Simulation summary

At the ωB97M-V/SMD//B3LYP-D4 with no outer waters level, aqueous [Ni(C2H2O2S)(H2O)4] (octahedral, triplet, ligand bound by 1 carboxyl O and 1 thiol S; ligand, in any protonation state: thioglycolate) shows a Wiberg bond index (WBI) for Ni–O(carboxyl) of 0.20, a Wiberg bond order from Ni to the ligand's thiol S of 0.37, a lowest Ni–OH2 Wiberg bond index of 0.13 and a WBI_max(Ni–OH₂) of 0.14. At the ωB97M-V/SMD//B3LYP-D4 with no outer waters level, the aqueous species Ni(CHO2)(H2O)5⁺ (octahedral, triplet, ligand bound by 1 carboxyl O; ligand, in any protonation state: formate) shows a Wiberg bond index (WBI) for Ni–O(carboxyl) of 0.21, a lowest Ni–OH2 Wiberg bond index of 0.15 and a WBI_max(Ni–OH₂) of 0.18.